DFT results

## hydroxylated anatase TiO2(001), with 4.7 terminal OH per nm², O atom (bonded to H and O; donating an H bond to O) of intact adsorbed H2O2, coverage 0.78 per nm²
HSE06 ΔSCF on r2SCAN+rVV10 geometries results
remark: the real surface's full reconstruction is left out; less sure, as electrons probably drifted into a level that the hole pulls down
core-level O 1s binding energy (from the vacuum level of the adsorbate-free surface, calibrated to one measured line): 539.58 eV
core-level O 1s binding-energy shift (relative to the substrate's own line): 3.82 eV

## hydroxylated α-Al2O3(0001) termination with 15.3 μ-OH/nm², surface O atom (bonded to H, and to Mo of the adsorbate; donating an H bond to O; 0.9 Å above the adsorbate-free surface's top heavy atom) beside reacted MoCl5 (turned into Cl5HMoO (with OH from the slab, with no bond to the surface)), adsorbed at an areal density of 0.73/nm²
PBEsol ΔSCF on r2SCAN+rVV10 geometries results
remark: its lab check passed, but had no case like this; other products may be lower
core-level O 1s binding energy (from the vacuum level of the adsorbate-free surface, calibrated to one measured line): 535.48 eV
core-level O 1s binding-energy shift (relative to the substrate's own line): 1.14 eV

## hydroxylated wurtzite ZnO(0001), with 5.6 bridging OH per nm², surface O atom (bonded to 2 H and Zn; donating an H bond to O; 0.6 Å above the adsorbate-free surface's top heavy atom) beside intact adsorbed CO, coverage 0.92 per nm²
PBEsol ΔSCF on r2SCAN+rVV10 geometries results
remark: the slab has an unscreened polarization field; the slab's own field lowers the top's lines by roughly 0.2 eV against the substrate's; a bond of the surface opens
core-level O 1s binding energy (from the vacuum level of the adsorbate-free surface, calibrated to one measured line): 536.65 eV
core-level O 1s binding-energy shift (relative to the substrate's own line): 3.12 eV

## amorphous Ta2O5 with 4.7 OH groups/nm², O atom (in C3H7AlO; bonded to C and Al) of the adsorbed product of the step O-H* + O-AlMe(OiPr)* → (O)2Al(OiPr)* + CH4 (earlier: AlMe2(OiPr) monomer binds at O-H and loses Me as CH4), adsorbed at an areal density of 0.79/nm²
HSE06 ΔSCF on r2SCAN+rVV10 geometries results
remark: its lab check passed, but had no case like this; one small patch, and a learned potential made the glass; the surface is metastable, as it has a lower form; the product may have lower forms
core-level O 1s binding energy (from the vacuum level of the adsorbate-free surface, calibrated to one measured line): 536.11 eV
core-level O 1s binding-energy shift (relative to the substrate's own line): 0.79 eV

## TiN(001)/a-ZrO2/TiN(001) stack with 5.2 extra O atoms per nm², added O atom (bonded to 5 Ti at 2.10 to 2.22 Å; 2.3 Å into the electrode from the electrode's outer plane) at interstitial O (2.3 Å into the electrode from the electrode's outer plane) in a stack
r2SCAN ΔSCF results
remark: atoms' shifts narrowly missed their lab check; one small model of the interface; includes a wider rearrangement of the stack; atoms move off their sites
core-level O 1s binding energy (from the Fermi level, calibrated to one measured line): 530.94 eV

## OH-terminated α-cristobalite SiO2(101) bearing 4.9 single Si–OH groups per square nanometer, surface O atom (bonded to Si, and to Zr of the adsorbate; 0.4 Å below the adsorbate-free surface's top heavy atom) beside the adsorbed product of the step O-Zr(NMe2)3* + O3 → O-Zr(NMe2)2(NMeCH2-OOOH)* (earlier: Zr(NMe2)4 binds at O-H and loses NMe2 as HNMe2), adsorbed at an areal density of 0.61/nm²
r2SCAN ΔSCF on r2SCAN+rVV10 geometries results
remark: its lab check passed, but had no case like this; the product may have lower forms
core-level O 1s binding energy (from the vacuum level of the adsorbate-free surface, calibrated to one measured line): 536.35 eV
core-level O 1s binding-energy shift (relative to the substrate's own line): -1.62 eV
initial-state part of the O 1s shift (relative to the substrate's own line): -0.87 eV
final-state (screening) part of the O 1s shift (relative to the substrate's own line): -0.75 eV

## OH-terminated m-HfO2(-111) (terminal OH: 2.3 nm⁻², bridging OH: 2.3 nm⁻²), surface O atom (bonded to 3 Hf, and to Ga of the adsorbate; 1.7 Å below the adsorbate-free surface's top heavy atom) beside the adsorbed product of the step O-H* + O-Ga(OH)2* → (O)2Ga(OH)* + H2O (earlier: GaMe3 binds at O-H and loses Me as CH4, then H2O replaces the grafted group's Me with OH, releasing CH4 (twice)), adsorbed at an areal density of 0.76/nm²
r2SCAN ΔSCF on r2SCAN+rVV10 geometries results
remark: its lab check passed, but had no case like this; the product may have lower forms
core-level O 1s binding energy (from the vacuum level of the adsorbate-free surface, calibrated to one measured line): 535.17 eV
core-level O 1s binding-energy shift (relative to the substrate's own line): -0.03 eV
initial-state part of the O 1s shift (relative to the substrate's own line): -0.17 eV
final-state (screening) part of the O 1s shift (relative to the substrate's own line): 0.14 eV

## metal–insulator–metal stack of o-Hf0.5Zr0.5O2 with W(001) as both electrodes, O atom (bonded to 2 Hf at 2.11 to 2.26 Å and 2 Zr at 2.20 to 2.32 Å; 2.7 Å from the defect's centre; 3.8 Å into the orthorhombic Hf0.5Zr0.5O2 from the electrode's outer plane that the polarization points towards) at an O vacancy (4.1 Å into the orthorhombic Hf0.5Zr0.5O2 from the electrode's outer plane that the polarization points towards) in a stack
r2SCAN ΔSCF results
remark: atoms' shifts narrowly missed their lab check; one small model of the interface; the oxide's binding energies are probably too high
core-level O 1s binding energy (from the Fermi level, calibrated to one measured line): 531.20 eV

## clean Cu2O(111), O atom (bonded to H and C) of intact adsorbed HCOOH, adsorbed at an areal density of 0.81/nm²
PBEsol ΔSCF on r2SCAN+rVV10 geometries results
remark: its lab check passed, but had no case like this; another termination may be more stable; the surface is metastable, as it has a lower form; partly dissociated, with a bond stretched by over 18%; includes a rearrangement of the slab; less sure, as electrons probably drifted into a level that the hole pulls down
core-level O 1s binding energy (from the vacuum level of the adsorbate-free surface, calibrated to one measured line): 537.93 eV
core-level O 1s binding-energy shift (relative to the substrate's own line): 1.92 eV

## hydroxylated β-Ga2O3(010) surface with 5.8 terminal and 5.8 bridging OH groups per nm², surface O atom (bonded to H and Ga, and to Mg of the adsorbate; 0.2 Å below the adsorbate-free surface's top heavy atom; one of 2 alike) beside the adsorbed product of the step O-H* + MgCp2 → O-Mg(C5H5)* + CpH, adsorbed at an areal density of 0.73/nm²
HSE06 ΔSCF on r2SCAN+rVV10 geometries results
remark: its lab check passed, but had no case like this; the product may have lower forms
core-level O 1s binding energy (from the vacuum level of the adsorbate-free surface, calibrated to one measured line): 537.04 eV
core-level O 1s binding-energy shift (relative to the substrate's own line): 1.29 eV

## Mo(110), with half a layer of O in threefold hollows (2×1), O atom (in C12H10Co2O6; bonded to C, and to 2 Mo of the surface) of reacted dicobalt hexacarbonyl tert-butylacetylene (rearranged), coverage 0.55 per nm²
PBEsol ΔSCF on r2SCAN+rVV10 geometries results
remark: its lab check passed, but had no case like this; other products may be lower
core-level O 1s binding energy (from the Fermi level, calibrated to one measured line): 531.73 eV

## amorphous InGaZnO4 with 6.9 OH groups/nm², surface O atom (bonded to H and Ga, and to Ti of the adsorbate; 1.2 Å below the adsorbate-free surface's top heavy atom) beside the adsorbed product of the step O-TiCl3* + H2O → O-TiCl2(OH)* + HCl (earlier: TiCl4 binds at O-H and loses Cl as HCl), adsorbed at an areal density of 0.86/nm²
r2SCAN ΔSCF on r2SCAN+rVV10 geometries results
remark: its lab check passed, but had no case like this; one small patch, and a learned potential made the glass; the surface is metastable, as it has a lower form; the product may have lower forms
core-level O 1s binding energy (from the vacuum level of the adsorbate-free surface, calibrated to one measured line): 536.61 eV
core-level O 1s binding-energy shift (relative to the substrate's own line): 2.07 eV
initial-state part of the O 1s shift (relative to the substrate's own line): 0.98 eV
final-state (screening) part of the O 1s shift (relative to the substrate's own line): 1.09 eV

## Ir(111), with a quarter layer of O in fcc hollows (2×2), O atom (bonded to H and C; donating an H bond to O) of intact adsorbed EtCOOH, coverage 0.98 per nm²
PBEsol ΔSCF on r2SCAN+rVV10 geometries results
remark: its lab check passed, but had no case like this; at best metastable, as a reacted form is lower
core-level O 1s binding energy (from the Fermi level, calibrated to one measured line): 533.11 eV

## hydroxyl-terminated hexagonal La2O3(0001) with a surface OH density of 10.0 nm⁻², surface O atom (bonded to H and 2 La; accepting an H bond from O; 0.2 Å above the adsorbate-free surface's top heavy atom) beside intact adsorbed HCOOH, adsorbed at an areal density of 0.83/nm²
HSE06 ΔSCF on r2SCAN+rVV10 geometries results
remark: its lab check passed, but had no case like this; one of several forms of this termination; the surface is metastable, as it has a lower form; at best metastable, as a reacted form is lower; a bond of the surface opens; a little less sure, as it converged slowly
core-level O 1s binding energy (from the vacuum level of the adsorbate-free surface, calibrated to one measured line): 534.52 eV

## hydroxylated bixbyite Y2O3(111), with 3.1 bridging OH per nm², O atom (in C5H7O2; bonded to C, and to Y of the surface; accepting an H bond from O) of reacted acetylacetone (enol) (split into C5H7O2 (on Y) and H (on O)), coverage 0.52 per nm²
HSE06 ΔSCF on r2SCAN+rVV10 geometries results
remark: its lab check passed, but had no case like this; other products may be lower
core-level O 1s binding energy (from the vacuum level of the adsorbate-free surface, calibrated to one measured line): 535.67 eV
core-level O 1s binding-energy shift (relative to the substrate's own line): 2.87 eV

## TaN(001)/a-HfO2/TaN(001) stack with 4.8 extra O atoms per nm², O atom (bonded to 2 Hf at 2.01 to 2.18 Å and 1 Ta at 2.03 Å; 2.2 Å from the defect's centre; 2.1 Å into the amorphous HfO2 from the electrode's outer plane) at interstitial H (1.8 Å into the amorphous HfO2 from the electrode's outer plane) in a stack
PBEsol ΔSCF on r2SCAN geometries results
remark: atoms' shifts narrowly missed their lab check; one small model of the interface; the stack has a lower, rebuilt form; the oxide's binding energies are probably too high
core-level O 1s binding energy (from the Fermi level, calibrated to one measured line): 530.49 eV